Simulation summary

| Compound | Space group | System | Method | Remark | CBM effective mass [m_0] | experiment |
|---|---|---|---|---|---|---|
| anatase (TiO₂) | - | +0.8% (100) biaxial strain | GFN1-xTB (tight binding) | doubtful | 1.06 | unstrained TiO2 (anatase, I41/amd): electron mass = 1 m_e (smallest effective mass, slightly oxygen-deficient) |
| zinc-blende InP | - | uniaxial [111] strain of -1% | WC | - | 0.04 | unstrained InP (cubic, F-43m): electron mass = 0.08 m_e |
| BiAlSe2Te | R3m | - | DFT (LDA) | - | 0.21 | - |
| ordered GaP₀.₇₅As₀.₂₅ | I4̄2m | - | DFT-r2SCAN | - | 0.36 | - |
| Ba4SnZr5O15 | Cmmm | - | DFT-PBEsol | - | 0.90 | - |
| MgP₂SnS₆ | - | nanosheet, in-plane εxx = εyy = -0.8% | DFT-r2SCAN | - | 0.66 | - |
| ordered Cd₀.₅Zn₀.₅Se | P4̄m2 | - | r2SCAN+rVV10 | - | 0.10 | - |
| Cu2PbO2 | C2/c | -1.5% biaxial strain in the (010) plane | DFT (LDA) | - | 0.38 | - |
| yttrium niobium oxide YNbO₄ | P2₁ | ε_biax = -3% in the (001) plane, all other strains zero | rev-vdW-DF2 | - | 1.25 | - |
| sodium lanthanum tin oxide NaLaSn₂O₆ | Amm2 | - | DFT-PBEsol | - | 0.22 | - |
| Mo3WSe8 | Imm2 | +1.2% biaxial strain in the (010) plane | GFN1-xTB (tight binding) | - | 1.02 | - |
| tantalum oxide Ta₂O₅ | Cmmm | - | DFT (LDA) | doubtful | 0.38 | - |
| ordered Mg₀.₂₅Zn₀.₇₅O | Pmm2 | +0.75% (001) biaxial strain | SCAN | - | 0.24 | - |
| ordered Mo₀.₇₅W₀.₂₅S₂ | Pmm2 | -1.6% (010) biaxial strain | PBE+D3(BJ) | doubtful | 0.66 | - |
| MgCdSSe | R3m | - | GLLB-SC | - | 0.21 | - |
| ordered Sc₀.₅In₀.₅N | R3̄m | - | DFT-PBEsol | - | 0.70 | - |
| GeSn2S3Se3 | Cm | on the lattice of ZrSn2S3Se3 | optB88-vdW | doubtful | 0.12 | - |
| barium lead zirconium oxide BaPbZr₂O₆ | P4/mmm | +0.5% (001) biaxial strain | DFT-PBE | doubtful | 0.94 | - |
| tungsten selenide WSe₃ | P4/ncc | -2% (001) biaxial strain | PBE+D3(BJ) | - | 0.28 | - |
| alpha-V₂O₅ | - | +3% (100) biaxial strain | DFT-r2SCAN | - | 3.05 | - |
| MgZn2Te3 | Imm2 | +1% biaxial strain in the (001) plane | DFT-r2SCAN | - | 0.14 | - |
| PbSiN₂ | P3m1 | +0.5% (0001) biaxial strain | PBE+D3(BJ) | doubtful | 0.60 | - |
| titanium platinum sulfide TiPtS₄ | C2/m | in the ZrPtS₄ lattice | DFT-r2SCAN | - | 0.53 | - |
| FeAsS | P21/c | -2% biaxial strain in the (100) plane | optB88-vdW | - | 2.46 | - |